## amorphous SiO2 with 4.1 OH/nm², reaction MoF6 → MoF5* + F* at a full inhibitor layer of bis(dimethylamino)dimethylsilane (bound by SiMe2(NMe2)2 + H* → SiC4H12N* + C2H7N; 2.1 per nm²), less one molecule per cell,, 1.45 nm² cell
optB88-vdW//r²SCAN+rVV10 results
remark: not checked against measurements; its electronic state is in doubt; one patch of a glass that a learned potential made; the reference layer relaxed to a lower form; the slab has a lower form
activation barrier (from the adsorbed state): 1.70 eV

## Si(001)-(2×1) with SB steps lacking rebonded edge atoms and H passivation away from the reaction site, reaction Si3H8(g) → Si2H5* + SiH3* (dissociative adsorption) at two neighbouring atoms of a step's edge (bare Si and bare Si), 4.73 nm² cell
rev-vdW-DF2//r²SCAN+rVV10 results
remark: r2SCAN+rVV10 missed its lab check on barriers; a spin crossing wasn't calculated
activation barrier (from the adsorbed state): 0.41 eV
transition-state energy (relative to the separated reactants): -0.08 eV
reverse barrier: 2.41 eV
overall barrier (largest rise from any state to a later one): 0.41 eV

## Si3N4(0001) (β phase) covered by NH2 at 6.0 per nm² and NH at 6.0 per nm², etch step (*N)2SiF2 + H2(g) → (*N)SiHF2 + *NH (H2 breaking the Si-N back bond; once the site has reacted with 1 HF; the site also has a dative bond to *NH2), 1.50 nm² cell
ωB97M-V//r²SCAN+rVV10 results
remark: r2SCAN+rVV10 missed its lab check on barriers
activation barrier (from the adsorbed state): 1.88 eV
transition-state energy (relative to the separated reactants): 1.78 eV